Computed values

crystal; space group; functional; remark; result
Ga2Ru2BaB; P4/mmm; DFT-r2SCAN; -; "shear modulus 72.5 GPa; Young's modulus 172 GPa; Poisson ratio 0.18; density 7.47 g/cm³; hydrostatic bulk modulus 76.2 GPa; universal anisotropy index 1.0"
PtRbCs2O2; Pnnm; r2SCAN+rVV10; -; "energy above hull 20 meV/atom; cohesive energy 3.44 eV/atom; density 6.01 g/cm³; formation energy with spin-orbit coupling -1.070 eV/atom"
Ta2Nd2O7Cl2; C2/m; DFT-r2SCAN; -; "nearest neighbours (Ta–O) 1.91 Å; nearest neighbours (Nd–O) 2.41 Å; nearest neighbours (Nd–Cl) 2.87 Å"
FeIr2Si; P4/mmm; DFT-r2SCAN; -; "reflectance (450 nm) 50 %; reflectance (550 nm) 51 %; reflectance (633 nm) 51 %; reflectance (650 nm) 51 %"
VCs2Br4F2; C2/m; r2SCAN+U+rVV10; -; "electron density of states mass 12 m_e; effective density of conduction states at 300 K 1.1e+21 per cm³; distance to the next conduction band of its spin 0.00 eV; hole mass 2.3 m_e; hole density of states mass 4.8 m_e; effective density of valence states at 300 K 2.6e+20 per cm³"
BeMoWB; Amm2; DFT-r2SCAN; -; computed band gap 0.00 eV
Rh5CoTa6; Immm; DFT-r2SCAN; -; "mean Bader charge (Ta) 1.04 e; mean Bader charge (Co) -0.61 e; mean Bader charge (Rh) -1.12 e"
Cu2SrK2Cl6; C2/m; r2SCAN+rVV10; -; "field gradient Vzz (K) -0.73 ×10²¹ V/m²; field gradient's asymmetry (K) 0.54; quadrupole coupling size (K) 1.07 MHz; highest NQR line (K) 0.560 MHz; field gradient Vzz (Sr) -3.21 ×10²¹ V/m²; field gradient's asymmetry (Sr) 0.24"
SnZn5Ag7; Imm2; DFT-r2SCAN; -; "interband ε2 (3 eV) 8.5; interband ε2 (5 eV) 3.5"
PtPd4Ni; P2/m; DFT-r2SCAN; -; "plasma frequency 5.49 eV; rms Fermi velocity 3.84 ×10⁵ m/s; resistivity times mean free path 8.06 ×10⁻¹⁶ Ω m²; lowest plasma frequency 4.93 eV; highest plasma frequency 6.10 eV; resistivity times mean free path along best axis 6.63 ×10⁻¹⁶ Ω m²"
DyFe3B4O12; P3_121; r2SCAN+U; "4f levels left out; 4f moments left out"; "gap slope with pressure 12.9 meV/GPa; computed gap slope with log volume -2.07 eV; computed least direct gap slope with log volume -2.07 eV; log moment slope with log volume 0.03; hydrostatic bulk modulus 161 GPa"
WHfCa2O6; P2_1/c; r2SCAN+U; -; "mean Bader basin volume (Ca) 11.6 Å³; mean Bader basin volume (Hf) 9.8 Å³; mean Bader basin volume (W) 11.0 Å³; mean Bader basin volume (O) 13.3 Å³"
C14 Fe2Zr; -; DFT-r2SCAN; -; "nearest neighbours (Fe–Fe) 2.51 Å; nearest neighbours (Zr–Fe) 2.93 Å"
Pt9NiZr2; P4/mmm; DFT-r2SCAN; -; formation energy -0.77 eV per atom
AlCuPdSr; R3m; DFT-r2SCAN; -; "field gradient Vzz (Sr) -8.49 ×10²¹ V/m²; field gradient's asymmetry (Sr) 0.00; quadrupole coupling size (Sr) 62.6 MHz; highest NQR line (Sr) 10.4 MHz; field gradient Vzz (Pd) 8.94 ×10²¹ V/m²; field gradient's asymmetry (Pd) 0.00"
NiCo2Se6; C2/m; r2SCAN+rVV10; -; "nearest neighbours (Co–Se) 2.35 Å; nearest neighbours (Ni–Se) 2.36 Å"
AuYEuTe3; Cmcm; r2SCAN+rVV10; -; "electron mass (along a) 0.34 m_e; electron mass (along b) 0.74 m_e; electron mass (along c) 0.88 m_e"
Al10Co2La; Cmcm; DFT-r2SCAN; -; "wavelength (dip in reflectance) 490 nm; reflectance (dip in reflectance) 59 %"
LaAuGa; Imm2; DFT-r2SCAN; -; "field gradient Vzz (Ga) 3.99 ×10²¹ V/m²; field gradient's asymmetry (Ga) 0.07; quadrupole coupling size (Ga) 16.5 MHz; highest NQR line (Ga) 8.26 MHz"
Cr4MnCdSe8; F-43m; DFT-r2SCAN; -; magnetisation 0.64 T
BaGeAs; P-6m2; r2SCAN+rVV10; -; formation energy -0.76 eV per atom
V4MgO10; Pmm2; r2SCAN+U; -; "nearest neighbours (V–O) 1.58 Å; nearest neighbours (Mg–O) 2.09 Å"
C26H42Cl4N4O; P1; DFT-HSE06; -; "computed least direct gap 4.06 eV; computed band gap with spin-orbit coupling 4.04 eV"
Ta3RhAl2C; Fd-3m; DFT-r2SCAN; -; "mean Bader basin volume (Ta) 14.9 Å³; mean Bader basin volume (Rh) 27.3 Å³; mean Bader basin volume (Al) 8.2 Å³; mean Bader basin volume (C) 11.4 Å³"
Y6Ni2Pt; Immm; DFT-r2SCAN; -; resistivity times mean free path along worst axis 62.1 ×10⁻¹⁶ Ω m²
Ga2BaSb2; Pnma; r2SCAN+rVV10 shifted to the HSE06 gap; -; "refractive index at 589 nm (along a) 5.08; refractive index at 589 nm (along b) 4.89; refractive index at 589 nm (along c) 4.63"
ZrCoBN; P4/nmm; DFT-r2SCAN; -; "field gradient Vzz (Zr) -9.75 ×10²¹ V/m²; field gradient's asymmetry (Zr) 0.00; quadrupole coupling size (Zr) 41.5 MHz; highest NQR line (Zr) 12.4 MHz; field gradient Vzz (Co) 5.17 ×10²¹ V/m²; field gradient's asymmetry (Co) 0.00"
Pd5VP; P4/mmm; DFT-r2SCAN; -; "permittivity at 633 nm (ε1) 3.4; permittivity at 633 nm (ε2) 32"
Pu3AcCs2O12; C2/m; r2SCAN+U; -; formation energy -2.71 eV per atom
Mg14ZnVO16; P4/mmm; r2SCAN+U; -; "field gradient Vzz (Zn) -0.144 ×10²¹ V/m²; field gradient's asymmetry (Zn) 0.00; quadrupole coupling size (Zn) 0.426 MHz; highest NQR line (Zn) 0.128 MHz; field gradient Vzz (V) -0.88 ×10²¹ V/m²; field gradient's asymmetry (V) 0.00"
MnPdAuIn; F-43m; DFT-r2SCAN; -; "interband ε2 (0.5 eV) 52; interband ε2 (0.75 eV) 19; interband ε2 (1 eV) 8.7; interband ε2 (1.25 eV) 16; interband ε2 (1.5 eV) 9.9; interband ε2 (2 eV) 3.4"
Au2NiLa6; P2_1/c; DFT-r2SCAN; -; magnetic moment 0.03 μB per atom